Computed values

PET-OMat-S (machine-learned potential) run on CsPbSb (space group R3m, no. 160) finished: polycrystalline shear modulus in the Voigt-Reuss-Hill approximation = 7.59 GPa, Hill Young's modulus EH = 19.85 GPa, elastic tensor component C11 = 30.90 GPa, elastic tensor component C12 = 17.58 GPa, elastic tensor component C13 = 9.69 GPa, elastic tensor component C33 = 23.60 GPa
MACE-MPA-0 (machine-learned potential) run on MgCd3Ge8 (space group R-3m) finished: polycrystalline shear modulus in the Voigt-Reuss-Hill approximation = 9.90 GPa, Hill Young's modulus EH = 27.63 GPa, elastic tensor component C11 = 62.42 GPa, elastic tensor component C12 = 29.48 GPa, elastic tensor component C13 = 35.13 GPa, elastic tensor component C33 = 72.89 GPa